Calculated properties

formula	space group	case	theory	result
Be₄SeO₇	F-43m	-	G₀W₀@r2SCAN (with r2SCAN's spin-orbit coupling added)	calculated lowest direct G₀W₀ quasiparticle gap including SOC 3.05 eV; smallest vertical gap minus band gap by single-shot GW including spin-orbit effects 0.00 eV
CrMoSiO6	P42nm	-	r2SCAN+U	maximum local magnetic moment 2.37 μ_B; magnetisation μ0M 0.00 T; energy change from FM to the most stable non-FM ordering -43 meV per magnetic atom
In₂₃Rb₆Sb₁₇	P3	-	HSE06	calculated E_gap 0.2 eV
NbMoO4	P212121	gap: own, wavelength: 589, thickness: 30	r2SCAN+U with independent particles and r2SCAN+U's gap, at long wavelengths	index of refraction n(λ → ∞) at the independent-particle level 2.58; long-wavelength birefringence in the independent-particle approximation 0.068
InBO₂	P4₁	-	r²SCAN	net spin moment 0.0 μ_B/atom
SiC₂	R-3m	-	r²SCAN	bulk elastic modulus 71 GPa
Al₃RbSiSb₂	Ama2	-	HSE06	average volume per atom 30 Å^3/atom
MgCaLi₃Ge₄	Amm2	-	r²SCAN	modulus of rigidity (G) 29 GPa; elastic modulus 71 GPa
VAuCu₂Se₄	P3₁	temperature: 600, bands: hse06, carriers: holes, doping: 19	perturbation theory (r2SCAN)	high-frequency dielectric constant used as input to AMSET 8.2
NbTlS₃	Pnma	temperature: 600, bands: hse06, doping: 19	Boltzmann transport with scattering in proportion to the density of states (r2SCAN's bands fitted to HSE06's, with spin-orbit coupling)	Seebeck coefficient at 600 K and an electron concentration of 10¹⁹ cm⁻³ (scattering rate proportional to the DOS) -400 μV/K; p-type Seebeck coefficient S (10¹⁹ cm⁻³, 600 K, DOS-proportional scattering) 388 μV/K
CaIn2O4	Fd-3m	(100) surface	r²SCAN	surface energy γ 1.1 J m⁻²
GeIrSe	Pca2₁	-	r2SCAN+rVV10	modulus of rigidity (G) 25 GPa; elastic modulus 72 GPa